DFT results

amorphous Ga-Zn oxide (Ga:Zn = 1:2), Zn atom (bonded to 4 O; 3.72 Å from the defect) at an O vacancy (charge +2; the missing O was bonded to 4 Zn; nearest metals Zn at 2.2 Å, Zn at 2.6 Å, Zn at 3.0 Å, Ga at 3.1 Å and Zn at 3.2 Å)
functional: r²SCAN
remark: such values missed their lab check; a learned potential made the glass
electric quadrupole interaction constant C_Q(⁶⁷Zn): 14.9 MHz
η (EFG): 0.39

amorphous InGaZnO4 (cooled at 270 K/ps), Zn atom (bonded to 4 O; 3.24 Å from the defect) at an O vacancy holding one H (charge +1; as H on metal; the missing O was bonded to 2 In and 2 Zn; nearest metals Zn at 2.0 Å, Zn at 2.0 Å, In at 2.1 Å, Zn at 3.2 Å and Ga at 3.3 Å)
functional: r²SCAN
remark: such values missed their lab check; a learned potential made the glass; includes a lasting rearrangement of the glass
electric quadrupole interaction constant C_Q(⁶⁷Zn): 13.2 MHz
η (EFG): 0.84

indium zinc oxide (amorphous, 1 In per 5 Zn), Zn atom (bonded to 5 O at 2.01 to 2.33 Å), quenched sample no. 2, free of defects
functional: HSE06 on r²SCAN geometries
remark: such values missed their lab check; a learned potential made the glass
electric quadrupole interaction constant C_Q(⁶⁷Zn): -11.3 MHz

amorphous mixed oxide of indium, gallium and zinc in the atomic proportions 1:1:4, Zn atom (bonded to 4 O; 2.62 Å from the defect) at interstitial H (charge -1; as H on metal; nearest metals Zn at 1.7 Å, Zn at 1.8 Å, Zn at 2.4 Å, Zn at 2.6 Å and Zn at 2.6 Å)
functional: r²SCAN
remark: such values missed their lab check; a learned potential made the glass; usually not the lowest form at this charge
electric quadrupole interaction constant C_Q(⁶⁷Zn): 13.2 MHz
η (EFG): 0.47

indium zinc oxide (amorphous, 1 In per 3 Zn), Zn atom (bonded to 4 O; to 5 O without the defect; 2.19 Å from the defect) at interstitial H (charge -1; as a hydroxyl; nearest metals Zn at 2.2 Å, Zn at 2.4 Å, Zn at 2.4 Å, In at 2.6 Å and Zn at 2.7 Å)
functional: LAK on r²SCAN geometries
remark: such values missed their lab check; a learned potential made the glass; it may ionize in a larger cell; metals trap two of the electrons, and in HSE06 such forms are almost never as stable as charge +1; includes a lasting rearrangement of the glass
electric quadrupole interaction constant C_Q(⁶⁷Zn): 14.6 MHz

amorphous mixed oxide of indium, gallium and zinc in the atomic proportions 2:1:2, Zn atom (bonded to 3 O; to 4 O without the defect; 1.51 Å from the defect) at an O vacancy (charge 0; the missing O was bonded to 1 In and 3 Zn; nearest metals Zn at 1.5 Å, Zn at 1.6 Å, In at 2.0 Å, Zn at 3.1 Å and Ga at 3.6 Å)
functional: HSE06 on r²SCAN geometries
remark: such values missed their lab check; a learned potential made the glass
electric quadrupole interaction constant C_Q(⁶⁷Zn): 17.6 MHz

amorphous mixed oxide of indium, gallium and zinc in the atomic proportions 3:1:1, Zn atom (bonded to 5 O at 2.03 to 2.15 Å), quenched sample no. 1, free of defects
functional: r²SCAN with semicore states
remark: such values missed their lab check; a learned potential made the glass
electric quadrupole interaction constant C_Q(⁶⁷Zn): 19.4 MHz

amorphous mixed oxide of indium, gallium and zinc in the atomic proportions 3:1:2, Zn atom (bonded to 4 O; 3.18 Å from the defect) at interstitial H (charge -1; as H on metal; nearest metals Ga at 1.6 Å, In at 2.2 Å, Zn at 3.2 Å, Zn at 3.3 Å and Zn at 3.3 Å)
functional: HSE06 on r²SCAN geometries
remark: such values missed their lab check; a learned potential made the glass; usually not the lowest form at this charge
electric quadrupole interaction constant C_Q(⁶⁷Zn): -7.4 MHz

amorphous mixed oxide of indium, gallium and zinc in the atomic proportions 4:2:3, Zn atom (bonded to 4 O; to 5 O without the defect; 2.29 Å from the defect) at an O vacancy (charge +2; the missing O was bonded to 2 In and 2 Zn; nearest metals In at 2.2 Å, Zn at 2.3 Å, Zn at 2.4 Å, In at 2.5 Å and In at 3.4 Å)
functional: r²SCAN
remark: such values missed their lab check; a learned potential made the glass
electric quadrupole interaction constant C_Q(⁶⁷Zn): 27.7 MHz
η (EFG): 0.31

gallium zinc oxide (amorphous, 1 Ga per 1 Zn), Zn atom (bonded to 4 O; 3.39 Å from the defect) at interstitial H (charge -1; as H on metal; nearest metals Ga at 1.6 Å, Ga at 2.2 Å, Ga at 3.0 Å, Zn at 3.1 Å and Zn at 3.3 Å)
functional: LAK on r²SCAN geometries
remark: such values missed their lab check; a learned potential made the glass; usually not the lowest form at this charge
electric quadrupole interaction constant C_Q(⁶⁷Zn): -22.4 MHz

indium zinc oxide (amorphous, 5 In per 1 Zn), Zn atom (bonded to 4 O; to 5 O without the defect; 2.44 Å from the defect) at an O vacancy (charge 0; the missing O was bonded to 3 In and 1 Zn; nearest metals In at 1.8 Å, Zn at 2.4 Å, In at 2.6 Å, In at 2.7 Å and In at 3.0 Å)
functional: LAK on r²SCAN geometries
remark: such values missed their lab check; a learned potential made the glass; it may ionize in a larger cell
electric quadrupole interaction constant C_Q(⁶⁷Zn): 36.3 MHz

amorphous mixed oxide of indium, gallium and zinc in the atomic proportions 5:1:6, Zn atom (bonded to 4 O; 3.33 Å from the defect) at an O vacancy holding two H (charge +2; as one H on metal and a hydroxyl; the missing O was bonded to 1 In, 1 Ga and 1 Zn; nearest metals Zn at 1.7 Å, Ga at 2.0 Å, In at 2.8 Å, Zn at 3.3 Å and Zn at 3.3 Å)
functional: HSE06 on r²SCAN geometries
remark: such values missed their lab check; a learned potential made the glass
electric quadrupole interaction constant C_Q(⁶⁷Zn): 23.6 MHz